Task: estimate the r2SCAN+rVV10 result for monolayer MoS2 + 11.5 F/nm² adsorbed (1.40 nm^2 surface supercell) (remark: a rebuilt layer, which a real surface needn't reach; from a provisional projection; its electronic state is in doubt).
Answer: mean ICOHP of the intact back bonds to S before the modification (lifted surface Mo bonded to 4 F of the added atoms) -3.46 eV and mean ICOHP of the intact back bonds to S after the modification (lifted surface Mo bonded to 4 F of the added atoms) -4.58 eV